Computed values

Compound, Symmetry, Theory, Result, lab value
Ac2SnI2, R-3m, rev-vdW-DF2, mass per unit volume 6.31 g/cm³; decomposition energy (negative if stable) 3 meV/atom, -
LiYRh2, Fm-3m, PBE, mass per unit volume 7.53 g/cm³; decomposition energy (negative if stable) 95 meV/atom; cohesive energy E_c 4.77 eV/atom; electronic density of states at the Fermi level N(E_F) 0.43 per eV per atom, -
Hf3AlC2 MAX phase, -, r2SCAN, mass per unit volume 10.65 g/cm³; decomposition energy (negative if stable) -1 meV/atom; cohesive energy E_c 7.22 eV/atom; electronic density of states at the Fermi level N(E_F) 0.22 per eV per atom, density = 10.65 g/cm³ (theoretical density from lattice parameters)
Cs2ZrI6, Fm-3m, rev-vdW-DF2, mass per unit volume 4.78 g/cm³; decomposition energy (negative if stable) -74 meV/atom, -
Mg2P2O7·2H2O, C2, r2SCAN, mass per unit volume 2.77 g/cm³; decomposition energy (negative if stable) 50 meV/atom; cohesive energy E_c 4.78 eV/atom, -
Na2Ni3(PO4)2(OH)2, C2/m, r2SCAN, mass per unit volume 3.85 g/cm³; decomposition energy (negative if stable) -16 meV/atom; cohesive energy E_c 4.80 eV/atom, -
Ho2LuScS6, R3, r2SCAN+rVV10, mass per unit volume 5.26 g/cm³; decomposition energy (negative if stable) 35 meV/atom, -
CuCrF5, C2/c, r2SCAN+U, mass per unit volume 4.13 g/cm³; decomposition energy (negative if stable) 25 meV/atom, -
Ni2Si3P, Pn-3m, PBE, mass per unit volume 4.72 g/cm³; decomposition energy (negative if stable) 130 meV/atom; cohesive energy E_c 4.71 eV/atom; electronic density of states at the Fermi level N(E_F) 0.38 per eV per atom, -
LiBaAs, P63/mmc, r2SCAN+rVV10, mass per unit volume 4.50 g/cm³; decomposition energy (negative if stable) -50 meV/atom; cohesive energy E_c 3.49 eV/atom, -
LiMg2CoH4, I-42m, PBE, mass per unit volume 2.66 g/cm³; decomposition energy (negative if stable) 73 meV/atom; cohesive energy E_c 2.53 eV/atom; electronic density of states at the Fermi level N(E_F) 0.05 per eV per atom, -
CoMn3O4, Pm, r2SCAN+U, mass per unit volume 4.61 g/cm³; decomposition energy (negative if stable) 26 meV/atom, -